Simulation summary

[DFT-r2SCAN] ScNiRu2C (P4/mmm): electric field gradient Vzz at C = 0.81 ×10²¹ V/m², asymmetry parameter η of the C EFG tensor = 0.00
[DFT-r2SCAN] Sc2Zn16Al (R3m): electric field gradient Vzz at Al = -2.01 ×10²¹ V/m², asymmetry parameter η of the Al EFG tensor = 0.00, Al quadrupolar coupling constant CQ (absolute value) = 7.12 MHz, highest zero-field quadrupole resonance frequency of the Al nuclei = 2.14 MHz
[DFT-r2SCAN] Mn8Sn2B3 (Pmmn): electric field gradient Vzz at Sn = 15.0 ×10²¹ V/m², asymmetry parameter η of the Sn EFG tensor = 0.37
[DFT-r2SCAN] LaCu6Al6 (Immm): electric field gradient Vzz at La = -2.87 ×10²¹ V/m², asymmetry parameter η of the La EFG tensor = 0.81, La quadrupolar coupling constant CQ (absolute value) = 14.3 MHz, highest zero-field quadrupole resonance frequency of the La nuclei = 2.85 MHz
[DFT-r2SCAN] LiNbO2F2 (P21/c): electric field gradient Vzz at Li = 0.036 ×10²¹ V/m², asymmetry parameter η of the Li EFG tensor = 0.81, Li quadrupolar coupling constant CQ (absolute value) = 0.035 MHz, highest zero-field quadrupole resonance frequency of the Li nuclei = 0.019 MHz, electric field gradient Vzz at Nb = -5.11 ×10²¹ V/m², asymmetry parameter η of the Nb EFG tensor = 0.55
[DFT-r2SCAN] Cs2Pb(TeO3)2 (R-3m): electric field gradient Vzz at Te = -38.7 ×10²¹ V/m², asymmetry parameter η of the Te EFG tensor = 0.00, electric field gradient Vzz at O = 10.2 ×10²¹ V/m², asymmetry parameter η of the O EFG tensor = 0.04, O quadrupolar coupling constant CQ (absolute value) = 6.32 MHz, highest zero-field quadrupole resonance frequency of the O nuclei = 1.90 MHz
[DFT-r2SCAN] AcAg3Sc4O12 (Im-3): electric field gradient Vzz at Ag = -8.38 ×10²¹ V/m², asymmetry parameter η of the Ag EFG tensor = 0.83, electric field gradient Vzz at Sc = -0.55 ×10²¹ V/m², asymmetry parameter η of the Sc EFG tensor = 0.00, Sc quadrupolar coupling constant CQ (absolute value) = 2.90 MHz, highest zero-field quadrupole resonance frequency of the Sc nuclei = 0.622 MHz
[DFT-r2SCAN] LaAg2Ga2 (I4/mmm): electric field gradient Vzz at Ga = 1.70 ×10²¹ V/m², asymmetry parameter η of the Ga EFG tensor = 0.00, Ga quadrupolar coupling constant CQ (absolute value) = 7.04 MHz, highest zero-field quadrupole resonance frequency of the Ga nuclei = 3.52 MHz
[DFT-r2SCAN] Sc5Sn2Bi (I4/mcm): electric field gradient Vzz at Sn = 10.6 ×10²¹ V/m², asymmetry parameter η of the Sn EFG tensor = 0.58, electric field gradient Vzz at Bi = 1.70 ×10²¹ V/m², asymmetry parameter η of the Bi EFG tensor = 0.00, Bi quadrupolar coupling constant CQ (absolute value) = 17.4 MHz, highest zero-field quadrupole resonance frequency of the Bi nuclei = 2.89 MHz
[r²SCAN+rVV10] Ba2Y2Bi2S (I4/mmm): electric field gradient Vzz at Ba = -6.68 ×10²¹ V/m², asymmetry parameter η of the Ba EFG tensor = 0.00, Ba quadrupolar coupling constant CQ (absolute value) = 38.1 MHz, highest zero-field quadrupole resonance frequency of the Ba nuclei = 19.1 MHz, electric field gradient Vzz at Y = -12.5 ×10²¹ V/m², asymmetry parameter η of the Y EFG tensor = 0.44
[r²SCAN+U] Sr2CrF6 (P42/mnm): electric field gradient Vzz at Sr = 6.76 ×10²¹ V/m², asymmetry parameter η of the Sr EFG tensor = 0.51, Sr quadrupolar coupling constant CQ (absolute value) = 49.8 MHz, highest zero-field quadrupole resonance frequency of the Sr nuclei = 8.13 MHz, electric field gradient Vzz at Cr = 10.2 ×10²¹ V/m², asymmetry parameter η of the Cr EFG tensor = 0.22
[DFT-r2SCAN] ordered K0.25Na0.75F (Cmmm): electric field gradient Vzz at K = 1.56 ×10²¹ V/m², asymmetry parameter η of the K EFG tensor = 0.81, K quadrupolar coupling constant CQ (absolute value) = 2.28 MHz, highest zero-field quadrupole resonance frequency of the K nuclei = 1.26 MHz
[r²SCAN+rVV10] Cd3(TeO3)2Br2 (C2/m): electric field gradient Vzz at Te = -42.4 ×10²¹ V/m², asymmetry parameter η of the Te EFG tensor = 0.23, electric field gradient Vzz at Br = -10.4 ×10²¹ V/m², asymmetry parameter η of the Br EFG tensor = 0.57, Br quadrupolar coupling constant CQ (absolute value) = 77.4 MHz, highest zero-field quadrupole resonance frequency of the Br nuclei = 40.8 MHz
[DFT-r2SCAN] ordered Hf0.5Ti0.5Zn3 (P4/mmm): electric field gradient Vzz at Hf = 3.20 ×10²¹ V/m², asymmetry parameter η of the Hf EFG tensor = 0.00, Hf quadrupolar coupling constant CQ (absolute value) = 260 MHz, highest zero-field quadrupole resonance frequency of the Hf nuclei = 55.8 MHz, electric field gradient Vzz at Ti = -0.77 ×10²¹ V/m², asymmetry parameter η of the Ti EFG tensor = 0.00
[r²SCAN+rVV10] NaAg2SbCl8 (P-1): electric field gradient Vzz at Na = -1.45 ×10²¹ V/m², asymmetry parameter η of the Na EFG tensor = 0.41, Na quadrupolar coupling constant CQ (absolute value) = 3.64 MHz, highest zero-field quadrupole resonance frequency of the Na nuclei = 1.87 MHz, electric field gradient Vzz at Ag = 9.78 ×10²¹ V/m², asymmetry parameter η of the Ag EFG tensor = 0.50
[DFT-r2SCAN] La2Ag3Zn4Ga (P-4m2): electric field gradient Vzz at La = 5.17 ×10²¹ V/m², asymmetry parameter η of the La EFG tensor = 0.24, La quadrupolar coupling constant CQ (absolute value) = 25.8 MHz, highest zero-field quadrupole resonance frequency of the La nuclei = 5.49 MHz, electric field gradient Vzz at Ga = -5.64 ×10²¹ V/m², asymmetry parameter η of the Ga EFG tensor = 0.00